Within DD-PBE0 on HSE06 geometries, interstitial O in hexagonal lanthanum oxide (charge +1, spin 1/2, about Ci symmetry, nucleus: La with 7 O at 2.29 to 2.73 Å, 2.6 Å from the atom with the most spin, mean of 2 alike) (remark: this charge is never the stable one; the isotropic part lacks core polarization) is found to have an A_iso(¹³⁹La) of -4.52 MHz and an anisotropic HF constant b of ¹³⁹La (defined by A∥ = a + 2b) of 3.49 MHz. Within DD-PBE0 on HSE06 geometries, La on Zr's site in monoclinic ZrO2 (P21/c) (charge +2, spin 3/2, about C1 symmetry, nucleus: La with 7 O at 2.35 to 2.42 Å, part of the defect, 4.33 Å from the atom with the most spin) (remark: a lower, rearranged state exists; the isotropic part lacks core polarization) is found to have an A_iso(¹³⁹La) of 63.6 MHz and an anisotropic HF constant b of ¹³⁹La (defined by A∥ = a + 2b) of -9.36 MHz.